DFT results

Ti3GeO8 (space group P2)
functional: LAK
conduction-band effective mass: 1.59 m_0

Ba2SrZrTi2O9 (space group Cmmm)
functional: vdW-DF
conduction-band effective mass: 0.69 m_0

GaInBN3 (space group P3m1)
functional: r2SCAN
conduction-band effective mass: 0.18 m_0

PbTeO3 (space group P21/m), +1% uniaxial strain along [010]
functional: r2SCAN+rVV10
conduction-band effective mass: 1.82 m_0

ordered Mg0.5Zn0.5Se (space group P3m1)
functional: r2SCAN
conduction-band effective mass: 0.16 m_0

CsCu2I3 (space group Cmcm), +2.25% biaxial strain in the (010) plane, other dimensions held
functional: PBEsol
conduction-band effective mass: 0.25 m_0

ordered AlP0.375As0.625 (space group Amm2)
functional: LDA
remark: doubtful
conduction-band effective mass: 0.34 m_0

ordered Tl3Si0.5Ge0.5F7 (space group Cmmm)
functional: r2SCAN
conduction-band effective mass: 0.49 m_0

ordered In0.4Ga0.6P (space group R3m)
functional: PBEsol
conduction-band effective mass: 0.11 m_0

ordered In2Hf0.5Zr0.5SiO7 (space group Cm)
functional: LDA
conduction-band effective mass: 0.43 m_0

ordered Ga0.5Al0.5P0.5Sb0.5 (space group Pmm2)
functional: PBEsol
remark: doubtful: the gap is so narrow that the bands may be inverted
conduction-band effective mass: 0.15 m_0

ordered Cd0.75Zn0.25Te0.5Se0.5 (space group Cmm2), +1.5% uniaxial deformation along [010]
functional: revPBE+D3
conduction-band effective mass: 0.08 m_0

SnSiO4 (space group P2)
functional: PBEsol
conduction-band effective mass: 0.46 m_0

ordered Mo0.75W0.25S2 (space group Imm2)
functional: GFN1-xTB (tight binding)
remark: doubtful: it relaxed to a cell whose proportions differ from the given one's by over 8%
conduction-band effective mass: 0.83 m_0

Ge2As2Te5 (space group P-3m1), +1.6% equibiaxial strain in (0001)
functional: rSCAN
remark: doubtful: the gap is so narrow that the bands may be inverted
conduction-band effective mass: 0.07 m_0

θ-alumina, -2% equibiaxial strain in (001)
functional: PBE
conduction-band effective mass: 0.38 m_0

ordered Al0.25Ga0.75Sb0.25P0.75 (space group R3m)
functional: PBEsol
conduction-band effective mass: 0.13 m_0

ordered Rb0.5Li0.5TaO3 (space group Amm2), -3% biaxial strain in (001), no Poisson relaxation
functional: revPBE
conduction-band effective mass: 0.49 m_0

zinc aluminum selenide (space group I-42m)
functional: PBE
conduction-band effective mass: 0.18 m_0

ordered GaP0.5As0.5 (space group P3m1), +4.5% biaxial strain in (0001), no Poisson relaxation
functional: PBEsol
conduction-band effective mass: 0.03 m_0

quartz-type gallium phosphate, -2% equibiaxial strain in (0001)
functional: PBE
conduction-band effective mass: 0.51 m_0

lanarkite-type dilead molybdate, -1% uniaxial deformation along [010]
functional: PBE
remark: doubtful
conduction-band effective mass: 1.18 m_0

ordered ZnS0.5Se0.5 (space group P-4m2), +1.5% biaxial strain in (001), no Poisson relaxation
functional: PBEsol
conduction-band effective mass: 0.11 m_0

PbGa2O4 (space group Cc), -1.5% biaxial strain in the (001) plane
functional: PBE
remark: doubtful
conduction-band effective mass: 1.02 m_0